Calculated properties

## Y(AsF₆)(BF₄)₂ (P2₁/m, No. 11)
r²SCAN results
G: 23 GPa
E-modulus: 59 GPa

## Sc₆Pd₁₆Sn₇ (Fm3̄m, No. 225)
r²SCAN results
E_f: -0.75 eV atom⁻¹

## Mo₂Te₃ (C2/m, No. 12)
rev-vdW-DF2 results
V/N: 24.6 Å³ per atom

## YHf2N2 (R-3m)
r²SCAN results
V/N: 15.1 Å³ per atom

## Mg₁₆Cd₇Sb₂Te₂₃ (P1, No. 1)
HSEsol results
total magnetic moment per atom: 0.00 μ_B/atom

## Li₂Cr₂O₇ (P2₁/c, No. 14)
HSE results
calculated band gap Eg: 3.92 eV

## Ag₂₃S₈Br₈Cl (Pm, No. 6)
r2SCANh results
calculated Eg^SOC: 1.65 eV
crystallographic density Dx: 6.41 g/cm3
decomposition energy (negative if stable): 56 meV atom⁻¹

## La₂Hf₃Te₂ (I4/mmm, No. 139)
r²SCAN results
crystallographic density Dx: 9.04 g/cm3
decomposition energy (negative if stable): 128 meV atom⁻¹
cohesion energy: 5.42 eV atom⁻¹
electronic DOS g(EF): 0.60 per eV per atom

## Mg2WO5 (Cmcm)
r²SCAN results
crystallographic density Dx: 5.42 g/cm3
decomposition energy (negative if stable): 74 meV atom⁻¹
cohesion energy: 5.86 eV atom⁻¹
experiment: Mg2WO5 (monoclinic): density = 5.6 g/cm³

## WRe3C2 (P-6m2)
r²SCAN results
total magnetic moment per atom: 0.00 μ_B/atom

## (011̄2)-oriented MgSnO₃ surface (R3c, No. 161)
r²SCAN results
remark: may be polar
specific surface energy: 1.87 J/m^2

## SiOTe (P2₁/c, No. 14)
r2SCAN+rVV10 results
crystallographic density Dx: 3.80 g/cm3
decomposition energy (negative if stable): 151 meV atom⁻¹
cohesion energy: 4.81 eV atom⁻¹

## AgMn₁₂Se₁₂At (P1, No. 1)
HSE results
largest atom-resolved magnetic moment: 4.40 μB
spontaneous magnetization: 0.00 T
ferromagnetic stabilization energy relative to the lowest competing magnetic order: -76 meV per magnetic atom

## (112̄2)-oriented Ti₆O₂N surface (P3̄1m, No. 162)
r²SCAN results
work function φ: 3.39 eV

## (213̄0)-oriented hexagonal antiperovskite Ba₃SbN surface
r2SCAN+rVV10 results
remark: perhaps lowered by a distortion
specific surface energy: 0.67 J/m^2

## Sc₂Mg₇Sn (P4/mmm, No. 123), point defect Hᵢ
r²SCAN results
single-atom hydrogen binding energy in the host: 0.91 eV
lattice volume expansion due to a single hydrogen interstitial: -2.0 Å3
M_tot(host cell + one H atom) − M_tot(host cell): 0.46 μB

## MgAu₂ (I4/mmm, No. 139)
r²SCAN results
crystallographic density Dx: 13.17 g/cm3
decomposition energy (negative if stable): 8 meV atom⁻¹
cohesion energy: 3.32 eV atom⁻¹
electronic DOS g(EF): 0.29 per eV per atom

## ordered Sn₀.₅Ge₀.₅O₂ (Pbcn, No. 60)
r²SCAN results
G: 118 GPa
E-modulus: 302 GPa

## Fr₂HgO₂ (I4/mmm, No. 139)
r2SCAN+rVV10 results
incompressibility: 27 GPa

## Fe₂NiPt₂Cu (Fdd2, No. 43)
r²SCAN results
E_f: -0.21 eV atom⁻¹

## (0001)-oriented Ti₂BO surface (R3̄m, No. 166)
r²SCAN results
specific surface energy: 1.97 J/m^2

## chalcopyrite In₀.₅Ga₀.₅As
HSE results
calculated direct gap Eg^dir: 0.78 eV
calculated Eg^SOC: 0.66 eV
experiment: In0.5Ga0.5As (alloy, F-43m): band gap = 0.72 eV (polycrystal, 300 K, direct, n = 5e16 to 2.5e18 cm-3, photoconductivity)

## Ba₁₃B₆₆ (P4/mmm, No. 123)
r2SCAN+rVV10 results
elongation ratio of the Wulff shape: 1
flatness of the equilibrium crystal shape: 5.19
Wulff area fraction of the main facet family: 74 %
mean surface energy of the equilibrium morphology: 0.93 J/m^2
formation energy of a 5 nm nanoparticle: -0.338 eV atom⁻¹
particle sphericity from the Wulff construction: 0.60

## Zr4Co7Sn4 (P-43m)
r²SCAN results
E_f: -0.39 eV atom⁻¹